At the r²SCAN+rVV10 level, In5Sn3Ta4S8 (space group P3m1) shows a localised surface plasmon Q factor (−ε_1/ε_2) for 633 nm light of 0.62, a spectral reflectance at 633 nm of 65 %, a T_vis (daylight, 10 nm thick film) of 40 %, a 633 nm reflectivity contrast between light polarizations of 32 points and an intermediate-to-maximum principal plasma frequency ratio of 1.
At the a learned potential, quasi-harmonic to first order, on a structure that the potential relaxed and DFT didn't level, LiNiGa2 (space group Fm-3m) shows an orientationally averaged coefficient of linear thermal expansion α at 300 K from a machine-learned interatomic potential of 20.4 ppm/°C, a Grüneisen parameter γ at 300 K (MLIP) of 1.96, an α_V K_T (300 K, ML potential) of 5.74 MPa/K, an axial thermal expansivity along a at T = 300 K using a machine-learned force field of 20.4 ppm/°C, an α_b (300 K, MLIP) of 20.4 ppm/°C and an axial thermal expansivity (1/c)(dc/dT) at 300 K from an ML potential of 20.4 ppm/°C.